Computed values

## free-standing (011) slab of polar orthorhombic (Pca21) Hf0.5Zr0.5O2 with 8 cation layers, c as the polar axis, Hf layers alternating with Zr layers, each surface carrying 5 adsorbed H2O per 37 Å²
PBEsol on r2SCAN+rVV10 geometries results
remark: not checked against measurements; some molecules are loosely bound and turn easily; sensitive to the arrangement of H
vacuum level at the polarization's positive face minus that at its negative face: -2.56 eV

## a free-standing (101) film of 6 cation layers cut from polar orthorhombic (Pca21) ZrO2, polar axis c, with 3 H2O taken up on each face and 1 × (H⁺ taken off on the positive face and H⁺ added on the negative face) per 37 Å² cell
HSE06 on r2SCAN+rVV10 geometries results
remark: not checked against measurements; sensitive to the arrangement of H
vacuum level at the polarization's positive face minus that at its negative face: 1.38 eV
change in ionisation energy from the bare film (from the bulk band edge, mean of both faces): -0.44 eV

## free-standing (001) slab of polar orthorhombic (Pca21) HfO2 with 6 cation layers, polar c direction, ε_∥ = -3% (biaxial), each 25 Å² cell carrying 1 extra OH⁻ on its positive surface and 1 extra H⁺ on its negative surface
LDA on r2SCAN+rVV10 geometries results
remark: not checked against measurements; sensitive to the arrangement of H
vacuum level at the polarization's positive face minus that at its negative face: -0.58 eV